Computed values

When a single Cu adatom on Ni_1ML/Cu(111) (pseudomorphic) is calculated with PBEsol (remark: the added element's arrangement is assumed), the shortest distance to an Ni atom at the most stable adsorption site is 2.33 Å, the elevation above the unadsorbed surface's outermost atom at the energetically lowest site is 1.76 Å, the q_Bader at the most stable adsorption site is 0.10 e, the size of the adatom's Hirshfeld spin moment at its lowest-energy binding site is 0.03 Bohr magnetons and the energy cost of moving from the fcc to the hcp hollow is 0.002 eV.
When a single adatom of Ru on the Co(0001) substrate capped with one pseudomorphic Ni layer is calculated with RPBE (remark: the added element's arrangement is assumed), the shortest distance to an Ni atom at the most stable adsorption site is 2.37 Å, the elevation above the unadsorbed surface's outermost atom at the energetically lowest site is 1.84 Å, the q_Bader at the most stable adsorption site is 0.01 e, the size of the adatom's Hirshfeld spin moment at its lowest-energy binding site is 2.38 Bohr magnetons and the energy cost of moving from the fcc to the hcp hollow is -0.083 eV.